Calculated properties

TaTi$_{2}$Si$_{3}$ in P2/m
functional: r2SCAN+SOC
volume: 14.9 Å³ per atom

V$_{2}$Ru$_{3}$Ge$_{2}$ (11$\bar{2}$0) in R3m, 8.3 Å film
functional: r2SCAN
N(E) within ~0.2 eV of E$_{F}$: 0.553 states/eV per atom

La$_{4}$Y$_{4}$Sc in I4/mmm
functional: vdW-DF
volume: 35.0 Å³ per atom

manganese monogermanide (10$\bar{1}$1) in P6/mmm, 10.8 Å film
functional: HSE06
N(E) within ~0.2 eV of E$_{F}$: 0.302 states/eV per atom
spin polarization near the Fermi level: -24.83 %
maximum spin magnetic moment on a single atom: 3.953 μB